We ran DD-PBE0 on HSE06 geometries on a defect pair of Ca at the Ga position and Ca at the Ga position in GaN (charge -1, spin 1/2, about Cs symmetry, nucleus: Ca with 5 N at 2.20 to 2.93 Å, part of the defect, 2.29 Å from the atom with the most spin) (remark: the isotropic part lacks core polarization) and found that its ⁴³Ca Fermi contact coupling is 0.62 MHz and its anisotropic ⁴³Ca hyperfine constant b (A∥ = a + 2b) is -1.97 MHz.